Calculated properties

| crystal | symmetry | case | method | remark | result |
|---|---|---|---|---|---|
| LiGaP4O12 | Pbcn | - | r2SCAN+rVV10 | - | shear modulus G 32 GPa; modulus of elasticity 77 GPa |
| Zn3TiO5 | Pmma | - | DFT-r2SCAN | - | net magnetic moment μ 0.00 μ_B/atom |
| MgAl2Se4 | P-42m | - | DFT-HSE06 | - | computed bandgap energy 1.62 eV |
| CsFeSiO4 | F-43m | - | DFT-r2SCAN | - | max. atomic moment 3.70 μ_B; volume magnetization μ0M 0.00 T; energy change from FM to the most stable non-FM ordering -28 meV per magnetic atom |
| BaAu3GaS4 | C2/m | - | DFT-r2SCAN | - | density 6.45 g cm⁻³; energy above the convex hull of competing phases 67 meV per atom; E_coh 3.82 eV/atom |
| K4CdAsP (101) surface | I4mm | - | DFT-r2SCAN | perhaps lowered by a distortion | surface formation energy 0.21 J/m2 |
| Th3SeS2 | Immm | - | DFT-r2SCAN | - | net magnetic moment μ 0.00 μ_B/atom |
| Ag4PtSe3 | P-1 | non-spin-polarized | r2SCAN+rVV10 | - | formation energy -0.04 eV/atom |
| ScIn3O3 | C2/m | - | DFT-r2SCAN | - | formation energy -1.80 eV/atom |
| PtCdIn2 (041) surface | Cmcm | - | DFT-r2SCAN | - | surface formation energy 0.77 J/m2 |
| V6Fe3B | Cmcm | - | DFT-r2SCAN | - | density 6.63 g cm⁻³; energy above the convex hull of competing phases 43 meV per atom; E_coh 5.05 eV/atom; Fermi-level density of states 0.61 per eV per atom |
| Mn6InSb | P-6m2 | - | DFT-r2SCAN | - | density 6.97 g cm⁻³; energy above the convex hull of competing phases 59 meV per atom; E_coh 3.06 eV/atom; Fermi-level density of states 0.69 per eV per atom |